{"formula": "hydroxylated α-cristobalite SiO2(101) (single silanols, 4.9 OH/nm²)", "case": "reaction O-H* + AlBr3 → O-AlBr2* + HBr (first ligand exchange), simulation box cross-sectional area: 1.63 nm2", "xc": "HSE06-D3(BJ)//r²SCAN+rVV10", "remark": "r2SCAN+rVV10 missed its lab check on barriers; a lower path may exist", "activation energy Ea measured from the adsorbed state [eV]": 0.64, "transition-state energy relative to the separated reactants [eV]": -1.15, "E(TS) − E(adsorbed products) [eV]": 0.52}